[r2SCAN on r2SCAN+rVV10 geometries] clean (100) surface of germanium with p(2×2) ordering of buckled dimers, surface Ge atom (bonded to 3 Ge, and to N of the adsorbate; 0.4 Å below the adsorbate-free surface's top heavy atom; one of 3 alike) beside reacted Sn(NMe2)4 (split into C6H18N3Sn (on Ge) and C2H6N (on Ge)), adsorbate coverage of 0.78 per nm² (remark: other products may be lower): Bader atomic charge q(Ge) in the electronic ground state = 0.53 e, atoms-in-molecules (AIM) charge on Ge with the core vacancy present and its charge counted = 0.29 e, spread of the Ge 3d5/2 initial-state shifts across like atoms (highest minus lowest) = 0.28 eV